Q: What does r2SCAN+rVV10 give for the reaction NH3(g) → NH2* + H* (dissociative adsorption; NH2 goes to the Ga atom and H to the N atom) at two bonded surface atoms (bare Ga and bare N) on clean In0.25Ga0.75N (10-10) (slab model with a 1.39 nm² lateral cell) (remark: one random arrangement of the alloy)?
A: The TS distance between the N and Ga atoms that become bonded is 1.98 Å, the TS distance between the H and N atoms that become bonded is 1.39 Å, the transition-state interatomic distance of the N–H bond broken in the reaction is 1.27 Å and the lower bound on the imaginary vibrational wavenumber of the transition state is 1381 1/cm.

Q: What does r2SCAN+rVV10 give for the reaction N2H4(g) → NH2* + NH2* (dissociative adsorption; NH2 goes to the Ga atom and NH2 to the N atom) at two top atoms that surface each other across a trough (bare Ga and bare N) on clean GaN(10-10) (1.32 nm² cell)?
A: The TS distance between the N and Ga atoms that become bonded is 1.98 Å, the d(N–N) at the TS (bond formed) is 1.99 Å, the TS bond length of the N–N bond that is cleaved is 1.96 Å and the lower bound on the imaginary vibrational wavenumber of the transition state is 420 1/cm.